Simulation summary

compound & symmetry & case & theory & average lateral strain [%] \\
\hline
trigonal AgLaLi$_2$P$_2$ & P-3m1 & uniaxial strain ε = -1.5% along [0001] & HSE06 & 0.313 \\